optB88-vdW//rev-vdW-DF2 predicts that the reaction Mo(PhEt)* + O* → Mo* + cyclo[C(CH2CH3)CHCH(O)CHCHCH]* on Mo(111) (PhEt: ethylbenzene) (remark: the same calculation in rev-vdW-DF2 missed its lab check; the saddle is only one stage's, and another may be higher; DFT didn't follow the whole path; an earlier saddle may be higher) has a barrier height from the separately adsorbed reactants of 2.40 eV.

r2SCAN+rVV10//rev-vdW-DF2 predicts that the reaction CH₃C(C)CHCCH₃* + O* → CH₃C(C)CHCCH₂* + OH* on the Ru(0001) surface (remark: the same calculation in rev-vdW-DF2 missed its lab check) has a barrier height from the separately adsorbed reactants of 1.55 eV.